{"formula": "La2Zn2AsSbO2", "sg": "P4mm", "case": "Al substituting for Zn, 1 in 8", "xc": "HSE06 hybrid DFT", "calculated width of the largest electronic gap close to E_F [eV]": 0.561, "calculated E_gap (HOMO-LUMO) [eV]": 0.000}
{"formula": "InNbTi₂", "sg": "#123", "case": "(1 1 0) slab, 4.7 Å thick film", "xc": "HSE06 hybrid DFT", "calculated bandgap [eV]": 0.0}
{"formula": "AlMoTaTi", "sg": "#99", "case": "Hf atom occupying a Ta lattice site, 1/8 substitution", "xc": "BLYP", "remark": "doubtful: it includes the strain energy of another functional's geometry", "substitution energy [eV]": -0.1}
{"formula": "TaNb4V2N7", "sg": "P-6m2", "xc": "DFT (PBEsol)", "polycrystalline shear modulus in the Voigt-Reuss-Hill approximation [GPa]": 233.4, "modulus of elasticity (Hill average) [GPa]": 569.9, "elastic stiffness c11 [GPa]": 611.0, "elastic stiffness c12 [GPa]": 210.8, "elastic stiffness c13 [GPa]": 151.0}
{"formula": "Au₃BaSi", "sg": "#12", "case": "neutral Ba antisite on the Au site (8-fold site), supercell of 30 atoms", "xc": "BEEF-vdW", "mean density of states in a window of roughly ±0.4 eV centred on E_F [states/eV per atom]": 0.415}
{"formula": "tin disulfide", "sg": "#227", "case": "Fe atom occupying a Sn lattice site, doped with 6.25% iron", "xc": "HSE06 hybrid DFT", "calculated E_gap (HOMO-LUMO) [eV]": 1.834, "total spin moment m_s of the cell [μ_B]": 2, "highest spin magnetic moment among all atomic sites [μ_B]": 2.538}
{"formula": "Zn2CdTe3", "sg": "Cmc21", "case": "neutral Cd-on-Zn antisite, 36-atom cell, from the pure elements", "xc": "PET-OMat-S (machine-learned potential)", "E_form [eV]": 0.1}
{"formula": "W₂NbTaC₃", "sg": "#160", "case": "Si atom occupying a C lattice site (site 3 of 3), 1/12 substitution", "xc": "PET-OMAD-S (machine-learned potential)", "substitution energy [eV]": 2.9}
{"formula": "TiCrAs", "sg": "P-62m", "case": "(10-10) surface, 22.7 Å film", "xc": "DFT (PBEsol)", "mean density of states in a window of roughly ±0.2 eV centred on E_F [states/eV per atom]": 0.639, "spin polarization ratio near the Fermi energy [%]": -13.22, "highest spin magnetic moment among all atomic sites [μ_B]": 2.146}
{"formula": "RuTaSi", "sg": "#11", "case": "(0 1 0) slab, 7.4 Å thick film", "xc": "r2SCAN meta-GGA", "workfunction [eV]": 4.5}
{"formula": "RhCu5", "sg": "R32", "case": "(10-10) surface, 3.8 Å film", "xc": "r2SCAN+SOC", "calculated bandgap [eV]": 0.0}
{"formula": "Co₈WNbTa₂", "sg": "#156", "case": "neutral Ta-site vacancy (next to 12 Co, 3 Ta and 1 W), supercell of 36 atoms", "xc": "DFT (PBEsol)", "mean density of states in a window of roughly ±0.4 eV centred on E_F [states/eV per atom]": 1.399, "spin polarization ratio near the Fermi energy [%]": -7.38, "total spin moment m_s of the cell [μ_B]": 10.02, "highest spin magnetic moment among all atomic sites [μ_B]": 0.645}
{"formula": "RhFeSe₂", "sg": "#115", "xc": "r2SCAN-L", "mean density of states in a window of roughly ±0.2 eV centred on E_F [states/eV per atom]": 0.440, "⟨v_F⟩ [10⁵ m/s]": 3.949}
{"formula": "Cs₂TeO₂F₄", "sg": "#12", "case": "(0 1 0) slab, 9.4 Å thick film", "xc": "HSE06 hybrid DFT", "nearest-neighbor distance averaged over all atoms [angstrom]": 2.133, "film thickness (nucleus to nucleus) [angstrom]": 8.954, "smallest interatomic separation [angstrom]": 1.798}
{"formula": "Bi₂CaLi₂Na₂", "sg": "#166", "case": "(112̄0) slab, 4.9 Å thick film", "xc": "HSE06 hybrid DFT", "nearest-neighbor distance averaged over all atoms [angstrom]": 2.942, "film thickness (nucleus to nucleus) [angstrom]": 2.850, "smallest interatomic separation [angstrom]": 2.818}
{"formula": "fergusonite LuNbO4", "sg": "C2/c", "case": "Re substituting for Lu, 1 in 4", "xc": "DFT (PBEsol)", "remark": "doubtful: two programs disagree under PBEsol", "highest spin magnetic moment among all atomic sites [μ_B]": 1.147}
{"formula": "Sr3Mg2Au4Ga2", "sg": "P-3m1", "case": "neutral Sr vacancy (next to 6 Au, 3 Ga and 3 Mg), 44-atom cell", "xc": "HSE06 hybrid DFT", "mean density of states in a window of roughly ±0.4 eV centred on E_F [states/eV per atom]": 0.427}
{"formula": "PdIrSi₂", "sg": "#11", "case": "(1 1 0) slab, 8.8 Å thick film", "xc": "optB88-vdW", "remark": "doubtful: it includes the strain energy of another functional's geometry", "surface energy γ [J m-2]": 2.1}
{"formula": "V3B3C", "sg": "Cmcm", "case": "(001) surface, 4.4 Å film", "xc": "r2SCAN+D3(BJ)", "mean density of states in a window of roughly ±0.2 eV centred on E_F [states/eV per atom]": 0.511}
{"formula": "Zr₂MoN₃", "sg": "#11", "xc": "DFT (PBEsol)", "K_0 [GPa]": 288}
{"formula": "Zn8SeTe7", "sg": "Pmm2", "xc": "DFT (PBEsol)", "formation energy per atom [eV/atom]": -0.4}
{"formula": "SrGaN", "sg": "P4/nmm", "case": "(100) surface, 7.5 Å film", "xc": "DFT (PBEsol)", "workfunction [eV]": 2.4}
{"formula": "AlGa₂B₂P₅", "sg": "#8", "case": "(0 1 0) slab, 7.1 Å thick film", "xc": "MS1", "calculated minimum direct band gap [eV]": 1.444}
{"formula": "Cu₂Ba₃Si₄", "sg": "#12", "case": "neutral Si self-interstitial, supercell of 27 atoms", "xc": "r2SCAN+rVV10", "mean density of states in a window of roughly ±0.4 eV centred on E_F [states/eV per atom]": 0.404}